PBE gives a neutral missing carbon atom (v_C) in rhombohedral Ti2Hf2CN3 (R-3m, rhombohedral) (32-atom cell, chemical potentials of the pure elements) a formation energy of 1.98 eV.